formula & symmetry & system & functional & remark & result \\
\hline
MgGa2SiAs4 & I-42m, no. 121 & silicon monovacancy (V_Si), optimal growth conditions for forming the defect & r2SCAN with HSE06 band edges & further charges may be stable & E_form at the VBM (q = +2) 1.30 eV; E_form at the VBM (q = +1) 1.96 eV; E_form at the VBM (q = 0) 2.42 eV; E_form at the VBM (q = -1) 3.49 eV; E_form at the VBM (q = -2) 4.66 eV; E_form at the VBM (q = -3) 6.24 eV \\
tetragonal Nb5Ge3 & - & neutral germanium monovacancy (V_Ge), Wyckoff position 8h (0.37, 0.87, 0), in the Ge-rich limit & r2SCAN meta-GGA & - & unrelaxed defect formation energy 2.62 eV; net moment change 0.0 Bohr magnetons \\